DFT results

With rev-vdW-DF2, we obtain for the band of the Si-O stretch of O bonded to Hf and Si (mixed with the Hf-O stretch of O bonded to Hf and Si; one mode per cell) at the reacting site after the step O-HfBr3* + H → O-HfBr2* + HBr (earlier: HfBr4 binds at O-H and loses Br as HBr) on α-cristobalite SiO2(101) with 4.9 single silanols per nm² (1.6 nm² cell) (remark: not checked against measurements; the product may have lower forms) an IIR per cell (E ⊥ surface) of 280 km/mol.